{"compound": "ordered In0.5Al0.5O", "space_group": "R-3m", "method": "r²SCAN+rVV10", "energy of formation [eV/atom]": -2.44}
{"compound": "Ag2ZnSiTe4", "space_group": "I-4", "method": "DFT-r2SCAN", "energy of formation [eV/atom]": -0.23}
{"compound": "LiBe4Al", "space_group": "F-43m", "method": "DFT-r2SCAN", "energy of formation [eV/atom]": -0.05}
{"compound": "Ba10Gd2Y3Cu15O35", "space_group": "P2/m", "method": "DFT-r2SCAN", "energy of formation [eV/atom]": -2.05}
{"compound": "Rb2Li2SiO4", "space_group": "P-1", "method": "DFT-r2SCAN", "energy of formation [eV/atom]": -2.39}
{"compound": "FeAlTiO5", "space_group": "C2/m", "method": "r²SCAN+U", "energy of formation [eV/atom]": -2.77}
{"compound": "Sr3ZnSb2O9", "space_group": "P-3m1", "method": "DFT-r2SCAN", "energy of formation [eV/atom]": -2.32}
{"compound": "BaSrMgWO6", "space_group": "F-43m", "method": "r²SCAN+U", "energy of formation [eV/atom]": -3.00}
{"compound": "Bi6Zn2Ru8O27", "space_group": "C2", "method": "DFT-r2SCAN", "energy of formation [eV/atom]": -1.22}
{"compound": "Na2AlBO4", "space_group": "I-4", "method": "DFT-r2SCAN", "energy of formation [eV/atom]": -2.58}
{"compound": "ThFeAl4", "space_group": "Pmma", "method": "DFT-r2SCAN", "energy of formation [eV/atom]": -0.37}
{"compound": "AlB2-type manganese diboride", "experiment": "formation enthalpy -94.1 kJ/mol (hexagonal, 298.15 K)", "method": "DFT-r2SCAN", "energy of formation [eV/atom]": -0.34}
{"compound": "TiFeAs", "space_group": "P-62m", "method": "DFT-r2SCAN", "energy of formation [eV/atom]": -0.68}
{"compound": "Sr2CuTeO6", "space_group": "I4/m", "method": "DFT-r2SCAN", "energy of formation [eV/atom]": -2.02}
{"compound": "Sc3AsN", "space_group": "Cmcm", "method": "DFT-r2SCAN", "energy of formation [eV/atom]": -1.50}
{"compound": "Fe3Se8", "space_group": "R-3", "method": "r²SCAN+rVV10", "energy of formation [eV/atom]": -0.23}